{"formula": "InP3O9", "sg": "Cc", "xc": "r2SCAN", "high-frequency dielectric constant": 2.55, "min ω_opt(Γ) [cm-1]": 76, "highest zone-centre vibrational frequency including the LO shift [cm-1]": 1330, "mean wavenumber of the polar vibrational modes [cm-1]": 236}
{"formula": "TaW", "sg": "Fd-3m", "xc": "r2SCAN", "elastic shear modulus [GPa]": 75, "elastic modulus [GPa]": 205}
{"formula": "SrCa3O4", "sg": "C2/m", "xc": "r2SCAN", "atomic volume [Å³ per atom]": 15}
{"formula": "MgBe₂N₂", "sg": "#164", "xc": "HSE06", "calculated VBM–CBM gap [eV]": 5.4}
{"formula": "ZnRh₂O₄ spinel(100) slab", "xc": "r2SCAN", "remark": "may be polar", "γ_surf [J m⁻²]": 1.9}
{"formula": "TaNbO4", "sg": "C2/m", "xc": "HSE06", "calculated lowest direct bandgap [eV]": 1.23, "calculated band gap with SOC [eV]": 0.93, "crystal density [g/cc]": 6.94, "formation energy with respect to competing phases [meV atom⁻¹]": 60}
{"formula": "rhombohedral LaAlO3", "sg": "R-3c", "xc": "r2SCAN with independent particles and HSE06's gap, at 589 nm", "optical birefringence at λ = 589 nm (provided ħω is below the direct bandgap)": 0.017, "index of refraction at λ = 589 nm (if hν is below the direct bandgap)": 2.05}
{"formula": "La₂GaN₃(100) slab", "sg": "#15", "xc": "r2SCAN", "γ_surf [J m⁻²]": 1.2}
{"formula": "CuMgO2", "sg": "Cmme", "xc": "r2SCAN with the gap of HSE06, with independent particles", "extinction coefficient k of the film at 248 nm": 1.43, "refractive index n of the film at 248 nm": 0.85}
{"formula": "CdBe₄Te₅", "sg": "#119", "xc": "an independent-particle absorption spectrum (r2SCAN, shifted to HSE06's gap)", "calculated absorption onset relative to the band gap [eV]": 0.90, "birefringence at a wavelength of 589 nm": 0.062, "optical constant n at 589 nm": 2.84}
{"formula": "SrV2O5", "sg": "Pmmn", "case": "(101) surface", "xc": "r2SCAN", "ionization potential [eV]": 3.9}
{"formula": "Ti₆Sn₂P", "sg": "#189", "xc": "r2SCAN", "magnetic moment [μB per atom]": 0.0}
{"formula": "PdCu₈", "sg": "#139", "xc": "r2SCAN", "crystal density [g/cc]": 9.57, "formation energy with respect to competing phases [meV atom⁻¹]": 0, "E_coh [eV atom⁻¹]": 3.96, "N(EF) [per eV per atom]": 0.27}
{"formula": "YSc₂N₃", "sg": "#164", "xc": "G0W0@r2SCAN (with r2SCAN's spin-orbit coupling added)", "minimum vertical band gap from one-shot GW with spin-orbit coupling [eV]": 1.86, "calculated minimum direct gap minus fundamental gap from G0W0 with spin-orbit coupling [eV]": 0.81}
{"formula": "Zr4GeSb7", "sg": "Pm", "xc": "r2SCAN", "majority-minus-minority spin polarisation of the current [%]": 0.00, "lowest plasma frequency ωp along any direction [eV]": 1.07, "maximum plasma frequency over all directions [eV]": 3.26, "resistivity–MFP product [10⁻¹⁶ Ω m²]": 37.7, "resistivity × electron MFP, best axis [10⁻¹⁶ Ω m²]": 23.4, "ρλ figure of merit along the least favorable axis [10⁻¹⁶ Ω m²]": 164.8}
{"formula": "Na₃OBr antiperovskite", "xc": "r2SCAN", "elastic shear modulus [GPa]": 25, "elastic modulus [GPa]": 62}
{"formula": "Ni₈Ge", "sg": "#139", "xc": "r2SCAN+rVV10, from the optical spectrum", "ωp,intra [eV]": 5.44}
{"formula": "SrPrCuGaO₅", "sg": "#9", "xc": "r2SCAN", "compression modulus [GPa]": 121}
{"formula": "Zr₅Sn₃N(101̄2) slab", "sg": "#193", "xc": "r2SCAN", "γ_surf [J m⁻²]": 1.5}
{"formula": "Nb₅Si₃B", "sg": "#193", "xc": "r2SCAN", "compression modulus [GPa]": 213}
{"formula": "Ag₅SbS₄", "sg": "#36", "xc": "r2SCAN+rVV10", "magnetic moment [μB per atom]": 0.0}
{"formula": "NaBa₂O", "sg": "#67", "xc": "linear response in r2SCAN", "r2SCAN electron-phonon coupling constant λ including any spin-orbit correction": 0.14}
{"formula": "Ti₄Al₂ON", "sg": "#164", "xc": "linear response in r2SCAN", "λ": 0.46}
{"formula": "La3NS3", "sg": "Pnma", "case": "(102) surface", "xc": "r2SCAN", "γ_surf [J m⁻²]": 0.6}